First-principles data

NaSr2AcTeSe3 in Pm / HSE06 / mean nearest-neighbour (NN) distance of tellurium for a coordination number of 6 3.245 Å / mean nearest-neighbour (NN) distance of selenium for a coordination number of 6 3.157 Å